Calculated properties

Compound; System; Method; Remark; Result
slab model of the orthorhombic Pca21 ZrO2 (101) surface (free-standing, 8 cation layers); P ∥ c, 1 NH3(ads) per face, 37 Å² cell; r2SCAN+rVV10; "not checked against measurements; it may have no barrier to the lower form; only metastable"; "interlayer spacing between cation layers 1 and 2 (numbered from the positively polarized surface) 1.527 angstrom; interlayer spacing between cation layers 2 and 3 (numbered from the positively polarized surface) 2.069 angstrom; interlayer spacing between cation layers 3 and 4 (numbered from the positively polarized surface) 1.724 angstrom; interlayer spacing between cation layers 4 and 5 (numbered from the positively polarized surface) 1.873 angstrom; interlayer spacing between cation layers 5 and 6 (numbered from the positively polarized surface) 1.835 angstrom; interlayer spacing between cation layers 6 and 7 (numbered from the positively polarized surface) 1.953 angstrom"
slab model of the orthorhombic Pca21 Hf0.5Zr0.5O2 (001) surface (free-standing, 3 cation layers); 1 × (F⁻ adsorbate on the positive side, substitutional F at an O site on the negative side) per 26 Å² cell, Hf and Zr occupying alternate planes, polar along c; r2SCAN+rVV10; not checked against measurements; "interlayer spacing between cation layers 1 and 2 (numbered from the positively polarized surface) 2.408 angstrom; interlayer spacing between cation layers 2 and 3 (numbered from the positively polarized surface) 2.481 angstrom"
slab model of the orthorhombic Pca21 HfO2 (011) surface (free-standing, 8 cation layers); bulk polarization along c, 1×2 supercell, OH⁻ on the positive termination and H⁺ on the negative one, each at a coverage of 1 per 74 Å² cell; r2SCAN+rVV10; not checked against measurements; "interlayer spacing between cation layers 1 and 2 (numbered from the positively polarized surface) 1.353 angstrom; interlayer spacing between cation layers 2 and 3 (numbered from the positively polarized surface) 2.006 angstrom; interlayer spacing between cation layers 3 and 4 (numbered from the positively polarized surface) 1.699 angstrom; interlayer spacing between cation layers 4 and 5 (numbered from the positively polarized surface) 1.853 angstrom; interlayer spacing between cation layers 5 and 6 (numbered from the positively polarized surface) 1.705 angstrom; interlayer spacing between cation layers 6 and 7 (numbered from the positively polarized surface) 1.911 angstrom"
unsupported (10-10) slab of corundum-type α-Ga2O3 (space group R-3c) containing 6 cation layers; Miller indices referred to a 5.0 × 5.0 × 13.4 Å cell, clean surface; r2SCAN+rVV10; not checked against measurements; "mean interplanar spacing of cation planes 1 and 2 over both film surfaces, indexed from each surface inwards 0.978 angstrom; mean interplanar spacing of cation planes 2 and 3 over both film surfaces, indexed from each surface inwards 1.746 angstrom; mean interplanar spacing of cation planes 3 and 4 over both film surfaces, indexed from each surface inwards 1.232 angstrom"
freestanding (0001)-oriented film of wurtzite ZnO (P63mc, 3 cation layers thick); bare, faces named by its polarization as cut; r2SCAN+rVV10; "not checked against measurements; the film left that phase as it relaxed, and what it became depends on the search"; "interlayer spacing between cation layers 1 and 2 (numbered from the positively polarized surface) 2.378 angstrom; interlayer spacing between cation layers 2 and 3 (numbered from the positively polarized surface) 2.381 angstrom"
a free-standing (110) film of 7 cation layers cut from zinc blende (F-43m) AlN; indexed on a 4.4 × 4.4 × 4.4 Å cell, bare; r2SCAN+rVV10; not checked against measurements; "mean interplanar spacing of cation planes 1 and 2 over both film surfaces, indexed from each surface inwards 1.304 angstrom; mean interplanar spacing of cation planes 2 and 3 over both film surfaces, indexed from each surface inwards 1.601 angstrom; mean interplanar spacing of cation planes 3 and 4 over both film surfaces, indexed from each surface inwards 1.532 angstrom"